MoWSSe3 (space group P2/m, No. 10) was studied in r²SCAN+rVV10 (remark: doubtful: it includes the strain energy of another functional's geometry), where its ΔHf equals -0.76 eV/atom.
Within r²SCAN+rVV10, a neutral B-on-Ni antisite in NiB (space group C2/c, No. 15) (32-atom supercell, B-rich conditions) is found to have a formation energy E_f of 1.66 eV.